At the HSE06 level, a Br substitutional on O in monoclinic HfO₂ (q = 0, S = 1/2, 3-fold coordinated O site with a mean Hf–O distance of 2.08 Å, approximate C1 symmetry) shows an integrated spin density summed over all Br sites of 0.01 electrons, an integrated spin density summed over all Hf sites of 0.67 electrons and an integrated spin density summed over all O sites of 0.32 electrons.